First-principles data

Formula, Symmetry, Case, Theory, Remark, Highest zone-center phonon frequency [cm-1]
rock-salt CGe, Fm-3m, under biaxial strain of +1.5% in the (001) plane, DFT (PBEsol), without LO-TO splitting, 301
orthorhombic O4PtRh, Pmmm, -, SevenNet-0 (machine-learned potential), without LO-TO splitting, 692